Computed values

CCSD(T)//PBE0-D3(BJ) predicts that the gas-phase reaction InMe2(nPr) → InHMe2 + propene (remark: not checked against measurements) has a ΔH(298 K) of reaction of 92.1 kJ/mol.
r²SCAN-D4//ωB97X-D3(BJ) predicts that the homogeneous gas reaction in which Ni(CH₂CHCH₂)₂ and BH₃ swap ligands to yield NiH(CH₂CHCH₂) and BH₂CH₂CHCH₂ (remark: not checked against measurements) has a molar reaction enthalpy Δ_rH at T = 298 K of 134.1 kJ/mol.
ωB97M-V//ωB97X-D3(BJ) predicts that the gas-phase oxidative addition Ir(MeCp) + SiH2Cl2 → Ir(SiH2Cl)(MeCp)Cl (remark: this method missed its lab check on transition metals' reaction enthalpies; strong spin-orbit coupling is left out) has a molar reaction enthalpy Δ_rH at T = 298 K of -314.3 kJ/mol, a molar Gibbs energy change on reaction at 100 °C and a pressure of 1 bar of -244.2 kJ/mol, a molar Gibbs energy change on reaction at 200 °C and a pressure of 1 bar of -224.4 kJ/mol, a molar Gibbs energy change on reaction at 300 °C and a pressure of 1 bar of -204.7 kJ/mol and a molar Gibbs energy change on reaction at 400 °C and a pressure of 1 bar of -184.9 kJ/mol.
CCSD(T)//PBE0-D3(BJ) predicts that the gas-phase reaction TaEtCl4 → TaHCl4 + C2H4 (remark: not checked against measurements) has a ΔH(298 K) of reaction of 120.6 kJ/mol.